formula; symmetry; system; theory; cell parameter a [angstrom]; lattice constant c [angstrom]; ρ [g/cm³]; mean nearest-neighbour distance [angstrom]; shortest Zr–neighbor distance in the first coordination shell [angstrom]; distance from Zr to its farthest first-shell neighbor [angstrom]
HfZr4O10; R-3m; at 20 GPa; r2SCAN; 3.515; 43.05; 7.607; 2.149; 2.153; 2.157